Calculated properties

* Cu3In2GaTe6 [C2]: Boltzmann equation in r²SCAN κL,max/κL,min (r2SCAN, 300 K) 1.08, minimum over directions of the r2SCAN lattice thermal conductivity (LTC) at 300 K 6.39 W m⁻¹ K⁻¹, mean phonon Γ/ω (r2SCAN, 300 K) 1.3 %, directionally averaged lattice thermal conductivity κL at 300 K from the r2SCAN phonon BTE 6.57 W m⁻¹ K⁻¹
* Ca2VO3 [P-3m1]: Boltzmann equation in r²SCAN (remark: without scattering by spins) κL,max/κL,min (r2SCAN, 300 K) 1.09, minimum over directions of the r2SCAN lattice thermal conductivity (LTC) at 300 K 23.2 W m⁻¹ K⁻¹, directionally averaged lattice thermal conductivity κL at 300 K from the r2SCAN phonon BTE 24.67 W m⁻¹ K⁻¹